{"formula": "hydroxylated wurtzite ZnO(0001), with 5.6 bridging OH per nm²", "case": "C atom (in C4H9O; bonded to 3 H and C; one of 3 alike) of the adsorbed product of the step OH* + tBuOH → OtBu* + H2O, coverage 0.92 per nm²", "xc": "PBEsol ΔSCF on r2SCAN+rVV10 geometries", "remark": "the slab has an unscreened polarization field; the slab's own field lowers the top's lines by roughly 0.2 eV against the substrate's; the product may have lower forms", "C 1s binding energy (referenced to the vacuum level of the adsorbate-free surface, calibrated to one measured line) [eV]": 288.38}